Calculated properties

Ba₅Sn₂Bi (I4/mcm, tetragonal), V_Bi (q = 0), 32-atom simulation cell; optPBE-vdW; average DOS within approximately ±0.4 eV of the Fermi level 0.656 states/eV per atom
SrAuAl (Pnma, orthorhombic); PBEsol; average DOS within approximately ±0.4 eV of the Fermi level 0.486 states/eV per atom
W₃Mo (C2/m, monoclinic), Ta_Mo, sublattice concentration 1/8; PBEsol; average DOS within approximately ±0.4 eV of the Fermi level 0.502 states/eV per atom
V₈Zn (I4/mmm, tetragonal), Mo_V (next to 12 V and 2 Zn), sublattice concentration 1/24; r2SCAN; ΔE_sub 0.06 eV
Sr₃YAu₄Al₄ (Pm, monoclinic); MACE-MPA-0 (machine-learned potential); shear modulus (VRH average) 22.33 GPa; Hill-averaged Young's modulus 58.78 GPa; highest zone-center phonon frequency of the computed cell 233.2 cm⁻¹; SrAuAl–YAuAl mixing energy (Pnma endmembers as reference) 21.90 meV/atom; VRH Poisson's ratio 0.316; vL (polycrystal) 3.353 km s⁻¹
Ba₂HfZrF₁₂ (C222, orthorhombic); SCAN+rVV10 (remark: doubtful); hole effective mass (harmonic mean over directions) 1.854 m_0
Hf₂Zr₂Ti₃N₇ (R3m, rhombohedral), Pb_Ti (site 3 of 3), Pb doping level: 16.7%; r2SCAN; ΔV/V (per-atom volumes) 7.682 %
ZrRhPdAl(1 0 0) surface (I4̄m2, tetragonal), 8.3 Å thick film; SCAN+rVV10; electron work function 4.06 eV
TiSn₂ (Fddd, orthorhombic); r2SCAN; enthalpy of formation -0.22 eV/atom
SrMgIrO6 (P312), neutral Sr interstitial, 27-atom cell, from the pure elements; MACE-MPA-0 (machine-learned potential); E_f -5.12 eV
TaNb₃W₃Mo (R3m, rhombohedral), Hf_Ta, sublattice concentration 1/4; r²SCAN+SOC; ΔE_sub 0.58 eV
ScTiSnN (P3̄m1, trigonal), V_Sc (q = 0), 32 atoms per supercell, pure elements as reference; SevenNet-0 (machine-learned potential); E_f 2.77 eV